PtPd (Pmmn, #59) was studied in r²SCAN, where its density of electronic states g(E) within roughly 0.2 eV on either side of the Fermi level equals 1.879 states/eV per atom, its mean carrier speed at the Fermi energy equals 2.709 10⁵ m/s, its polycrystalline shear modulus in the Voigt-Reuss-Hill approximation equals 52.82 GPa, its isotropic Young's modulus in the Voigt–Reuss–Hill (VRH) scheme equals 147.2 GPa, its ν_VRH equals 0.393 and its longitudinal acoustic velocity (polycrystalline average) equals 4.255 km/s.